Computed values

KIrS₂ (space group No. 160) (uniaxial strain ε = +1.5% along [0001]) was studied in PBEsol+SOC, where its mean atomic volume equals 20.0 Å^3/atom.
Within r2SCAN, Pt₂P₃N (space group No. 4) (uniaxial strain ε = -3% along [010]) is found to have a longest Pt bond length in the first coordination shell of 2.434 angstrom and an average lateral strain of 0.667 %.